Simulation summary

V5W3Sn (No. 44) / DFT-r2SCAN / mean interatomic distance between tungsten and its 2 nearest neighbouring atoms 2.535 Å